intermetallic LaGaAl (#12); MACE-MPA-0 (machine-learned potential); E_f -0.58 eV per atom
K2SnTaO6 (Fm-3m); SevenNet-l3i5 (machine-learned potential); B0 155 GPa